DFT results

Task: estimate the GGA-PBEsol result for LaSc [P4/mmm, #123] (remark: doubtful: the cell and its end members may not have kept one structure).
Answer: ΔE_mix vs. Fm3̄m La and Fm3̄m Sc 22.49 meV atom⁻¹